At the ωB97M-V/SMD//B3LYP-D4 level, the aqueous Si(SiH3)2(OH)-SiH3 + H2O reaction assisted by NH3 (Si–Si cleavage in a cluster model of silicon) (extra explicit H2O: 3, etchant: 1 mol/L, pathway: direct, no adduct) (remark: this method missed its lab check) shows a Gibbs energy barrier at 25 °C (largest rise from the reactants or any minimum reached first) of 65.8 kJ/mol, a log10 of the Eyring rate per bond in s⁻¹ (25 °C, 1 mol/L of etchant) of 1.3 and a log10 of the second-order Eyring rate constant per bond in L mol⁻¹ s⁻¹ (25 °C, dilute limit) of 1.3. According to r²SCAN+rVV10 with HSE06 band edges, interstitial Ag in Mg3CdTe4 (space group P-43m) (an ordered alloy) (remark: a lower state may be missing; the guest may have taken a host atom's site) has a zero phonon line (hole capture at charge -1) of 2.30 eV, a relaxation energy (hole capture at charge -1) of 0.45 eV and an emission width at 300 K (hole capture at charge -1) of 0.37 eV. According to r²SCAN+rVV10, the reaction AlMe3 → AlMe2* + Me* (dissociative adsorption) on bare Ge(100), with buckled dimers (p(2×2)) (1.28 nm² cell) (remark: not checked against measurements) has a reaction energy (from the separated reactants to the product) of -1.83 eV and a reaction energy (from the separated reactants to the product, at the best site found) of -2.02 eV. At the PBE0-D3(BJ)//ωB97X-D3(BJ) level, gaseous GaCl(NMe2) (name: chloro(dimethylamido)gallium) (remark: not checked against measurements; the ion is at best metastable) shows an adiabatic ionization energy of 7.24 eV. According to HISS, O vacancy close to the Si(001)/SiO2 interface (0.1 Å into the Si from interface 1, total charge +1, reaction: Si-H-Si → Si-Si + H on a nearby anion) (remark: one path at one site in one model; more than one step, with one saddle converged; the products have a lower arrangement; not checked against measurements) has a reverse barrier of 0.88 eV. At the DD-RSH-CAM level, an interstitial Co atom in inverse spinel zinc orthostannate (space group P4_122) (remark: a lower state may be missing; less sure for a partly filled d or f shell; the host's gap may be too wide; the guest may have taken a host atom's site; this method missed its lab check) shows a transition level above valence band (+3/+2) of 2.17 eV and a transition level below conduction band (+3/+2) of 2.61 eV. At the r²SCAN ΔSCF level, an In atom (with a share of the trapped electrons; neighbours O at 2.13, 2.18 and 2.29 Å; nearest metal Zn at 2.63 Å; 2.85 Å from the defect) at interstitial H (charge -1; as a hydroxyl; nearest metals Ga at 2.3 Å, Zn at 2.4 Å, In at 2.7 Å, Zn at 2.8 Å and In at 2.9 Å) in amorphous multicomponent oxide with In, Ga and Zn cations in a mole ratio of 5:1:3 (remark: not checked against measurements; a learned potential made the glass; it may ionize in a larger cell; metals trap two of the electrons, and in HSE06 such forms are almost never as stable as charge +1; includes a lasting rearrangement of the glass; without the cell's charged background, about 0.2 eV higher per unit of positive charge) shows a core-level In 3d binding-energy shift (relative to its element's mean in the defect-free film) of -0.72 eV. At the level of a collision-limit estimate on ωB97M(2)//PBE0-D3(BJ), the gas-phase reaction AlMeCl2(SMe2) → AlMeCl2 + Me2S (remark: not checked against measurements) shows a log10 of an upper bound on the high-pressure rate constant in s⁻¹ (200 °C) of 7.4, a log10 of an upper bound on the high-pressure rate constant in s⁻¹ (300 °C) of 9.3 and a log10 of an upper bound on the high-pressure rate constant in s⁻¹ (400 °C) of 10.6.